{"compound": "Sc6As2PS3", "space_group": "C2/m, monoclinic", "method": "DFT-r2SCAN", "formation energy per atom [eV/atom]": -1.90}
{"compound": "NH4CuPO4·H2O", "space_group": "P21/c, monoclinic", "method": "r2SCAN+rVV10", "formation energy per atom [eV/atom]": -1.24}
{"compound": "LiEu2Ge3", "space_group": "Pnnm", "method": "DFT-r2SCAN", "formation energy per atom [eV/atom]": -0.70}
{"compound": "Rb4Pu3HfTe8", "space_group": "R-3m, rhombohedral", "method": "r2SCAN+rVV10", "formation energy per atom [eV/atom]": -1.36}